r²SCAN+U predicts that K3SrPu2O9 [No. 8] has an E_form of -2.49 eV atom⁻¹.

r2SCAN meta-GGA predicts that Mg3In4Ga2 [No. 15] has an E_form of -0.06 eV atom⁻¹.

r²SCAN+rVV10 predicts that C4H8N4 [P21/c] has an E_form of -0.05 eV atom⁻¹.

r2SCAN meta-GGA gives Cs3AlF6 [No. 148] an E_form of -3.41 eV atom⁻¹.